Compound  System  Functional  Remark  Quadrupole coupling C_Q of ¹⁷O [MHz]
reduced-density amorphous InGaZnO4 (ρ = 5.53 g cm⁻³)  O atom (bonded to 1 Ga and 2 Zn at 1.79 to 1.99 Å), quenched structure 3, no defects  LAK on r²SCAN geometries  such values missed their lab check; a learned potential made the glass  4.42